Simulation summary

When an O atom (neighbours Ga at 1.86 Å (which has 4 O), Ga at 1.88 Å (4 O), Ga at 1.96 Å (5 O); 2.95 Å from the defect) at an O vacancy holding one H (charge -1; as H on metal; the missing O was bonded to 3 Ga; nearest metals Ga at 1.9 Å, Ga at 2.1 Å, Ga at 2.4 Å, Ga at 2.7 Å and Ga at 3.4 Å) in amorphous In-Ga oxide (In:Ga = 1:2) is calculated with HSE06 ΔSCF on r2SCAN geometries (remark: not checked against measurements; a learned potential made the glass; it may ionize in a larger cell; metals trap two of the electrons, and in HSE06 such forms are almost never as stable as charge +1; without the cell's charged background, about 0.2 eV higher per unit of positive charge), the O 1s core-level binding energy shift relative to the O average in the defect-free film is 0.69 eV.

When a Zn atom (bonded to 4 O; 3.76 Å from the defect) at an O vacancy with one H 2.3 Å away (charge -1; as H on metal; the missing O was bonded to 1 Ga and 3 Zn; the metals nearest to the vacant site are Zn at 1.3 Å, Ga at 1.5 Å, Zn at 2.0 Å, Zn at 2.4 Å and Zn at 3.5 Å) in amorphous Ga-Zn-O with Ga:Zn = 1:5 is calculated with DFT (r2SCAN) (remark: not checked against measurements; a learned potential made the glass; metals trap two of the electrons, and in HSE06 such forms are almost never as stable as charge +1; without the cell's charged background, about 0.2 eV higher per unit of positive charge; with the core hole its sign may differ), the initial-state Zn 1s core-level binding energy shift relative to the Zn average in the defect-free film is -0.29 eV and the initial-state contribution to the Zn 1s binding energy shift, referenced to the same atom with no defect present is 0.01 eV.

When Hf-site Cr in ordered Hf0.5Zr0.5O2 (Pc) (polar orthorhombic phase, Hf and Zr in alternate (001) planes, charge +1, spin 1/2, about C1 symmetry, nucleus: Cr with 6 O at 1.61 to 2.13 Å, part of the defect and with the most spin) is calculated with PBEsol on HSE06 geometries (remark: transition-metal guests' couplings missed their lab check; may be spin-contaminated; the orbital term is left out, and may be large), the isotropic component of the chromium-53 hyperfine tensor is 25.9 MHz and the anisotropic hyperfine constant b of ⁵³Cr (A∥ = a + 2b) is 25.7 MHz.

When the substitutionally Al-doped Σ5 (310)[001] symmetric tilt GB in fcc Cu (40-site bicrystal (narrowest width 3.6 Å, GBs 12 Å apart) with one Al per 0.20 nm² of GB, stretched normal to the GB plane at 0 K with the lateral cell vectors frozen) is calculated with RPBE (remark: not checked against measurements; a rearranged structure's, as its atoms slid first; usually a few % past an instability), the ideal tensile strength σ_max (peak normal stress) is 13.0 GPa.

We ran harmonic transition-state theory on r2SCAN+rVV10//rev-vdW-DF2 on the reaction Rh(cod)(Cp)* → Rh(Cp)* + cod* on Rh(111) precovered with 10.2 H per nm² (1.57 nm² cell, cod: 1,5-cyclooctadiene) (remark: the same calculation in rev-vdW-DF2 missed its lab check on clean surfaces' barriers; DFT didn't follow the whole path; the slab's lower magnetic state isn't used; may be too fast, as any rise to the separated fragments isn't counted) and found that its lg(k_fwd/s⁻¹) at 200 °C is -3.5, its lg(k_fwd/s⁻¹) at 300 °C is -0.5 and its lg(k_fwd/s⁻¹) at 400 °C is 1.7.

When heavily doped CdTe (F-43m) with 3.12% substitution of Te by I ([I] = 4.5×10²⁰ cm⁻³) (ordered doping with neutral centers, lattice parameters constrained to undoped r2SCAN+rVV10 values, excluding spin-orbit coupling) is calculated with HSE06 on r2SCAN geometries (remark: this method missed its lab check; the sampled k-points may miss some valleys), the Fermi energy measured from the top of the valence band is 2.548 eV, the blue shift of the absorption edge is 1.111 eV, the optical effective mass of the conduction electrons is 0.341 m0 and the unscreened Drude plasma energy is 1.35 eV.

When P on Ni's site in amorphous Ni50Zr50 (mean over sites) is calculated with PBEsol on r2SCAN geometries (remark: not checked against measurements; a learned potential made the glass; only 2 sites gave a value), the E_sub with μ_P and μ_Ni set to the bulk elements is -2.08 eV.

We ran PBEsol on HSE06 geometries on an O vacancy (charge -1; spin moment 1 μB; 0.1 Å into the amorphous Al2O3 from the interface; nearest its centre are Al at 1.7 Å, Zr at 2.0 Å and Zr at 2.2 Å) in a stack of amorphous ZrO2 on an amorphous Al2O3 substrate (remark: atoms' shifts narrowly missed their lab check; one small model of the interface) and found that its defect-induced ΔEB(O 1s) (initial state, one atom 3.4 Å from the defect center, higher of 2 distinct values there) is -0.13 eV, its defect-induced Al 2p core-level binding-energy shift without final-state effects, for an individual atom 3.4 Å from the defect centre is -0.17 eV, its defect-induced O 1s core-level binding-energy shift without final-state effects, for an individual atom 3.5 Å from the defect centre is -0.13 eV and its defect-induced Zr 3d core-level binding-energy shift without final-state effects, for an individual atom 3.5 Å from the defect centre is -0.48 eV.

We ran RPBE on a threefold-coordinated N with a dangling bond (bonded to three Ga) near the Al2O3/Al0.25Ga0.75N(0001) interface (1.0 Å into the Al0.25Ga0.75N from interface 2, the N face, (000-1), of Al0.25Ga0.75N against Al2O3, total charge 0, reaction: N-H → bare N + H on a nearby anion) (remark: one path at one site in one model; not checked against measurements) and found that its Ea (forward) is 1.76 eV, its activation energy of the reverse reaction is 0.02 eV and its reaction energy ΔEr (EFS − EIS) is 1.74 eV.

When I interstitial migration in Ni (Fm-3m) (ferromagnetic, at rest I takes a site of Ni and pushes that atom out, at the highest saddle for diffusion in three dimensions, I next to 8 Ni, host Ni displaced off the lattice sites) is calculated with RPBE, the partial charge on iodine from Bader analysis is 0.09 e, the I Bader volume is 16.9 Å^3, the I magnetic moment is 0.01 μB and the net magnetic moment change vs. the perfect lattice is -4.0 μB.

We ran PBEsol on HSE06 geometries on Co on Sn's site in rutile SnO2 (P42/mnm) (charge 0, spin 1/2, about D2h symmetry) and found that its total spin-up minus spin-down population of the Co atoms is 0.76 electrons, its total spin-up minus spin-down population of the O atoms is 0.25 electrons and its total spin-up minus spin-down population of the Sn atoms is -0.01 electrons.

We ran r2SCAN+rVV10 on the band of the antisymmetric Hf-Cl stretch of Cl bonded to Hf (one mode per cell) at the reacting site before the step O-HfCl3* + MeOH → O-HfCl2(OMe)* + HCl (earlier: HfCl4 binds at O-H and loses Cl as HCl) on α-cristobalite SiO2(101) with 4.9 single silanols per nm² (1.6 nm² cell) and found that its average interatomic distance in the bonds that stretch is 2.367 Å and its interatomic force constant along the bond axis, from the Cartesian Hessian is 12.0 eV/Å².

We ran hybrid DFT (HSE06) on the complex formed by O-site S and O-site S in baddeleyite-type HfO2 (charge +1, spin 1/2, on the O site with 3 Hf at a mean 2.08 Å and the O site with 3 Hf at a mean 2.08 Å, about C1 symmetry, nucleus: O with 3 Hf at 2.08 to 2.12 Å, 2.6 Å from the atom with the most spin) (remark: this charge is never the stable one) and found that its p-projected spin magnetization within the atom's PAW sphere is 0.032 electrons.

We ran DFT (PBEsol) on layered hexagonal AlN co-doped with 16.7 cat% Mg and 16.7 cat% Sn, held flat (σ = 0, single SQS configuration, Al32Mg8Sn8N48) (remark: not checked against measurements) and found that its energy difference from the wurtzite phase, E − E_wurtzite is 194.1 meV per formula unit.

When a restructured bare (001) surface of monoclinic ZrO2 following exchange of 5.6 oxygen atoms per nm² for 2 F apiece (1.07 nm^2 surface supercell) is calculated with r2SCAN+rVV10, the VBM of the upper half of the slab vs. vacuum is -8.94 eV and the lowest unoccupied state in the upper half of the slab, referenced to the vacuum level is -4.31 eV.

We ran hybrid DFT (HSE06) on an O vacancy with added NH near the interface of Al2SiO5 on GaN(0001) (0.8 Å into amorphous Al2SiO5 from interface 1 (Ga face, (0001), of GaN)) (remark: one site in one model; a lower structure may be missing; not checked against measurements) and found that its E_bind (>0 = bound) relative to free NH•, charge +2 before and after is 2.87 eV, its Eb (positive = bound) vs. free NH radical, EF = E_VBM of GaN is 2.87 eV and its energy to remove the bound NH as a free radical, with EF at mid-gap of GaN is 3.79 eV.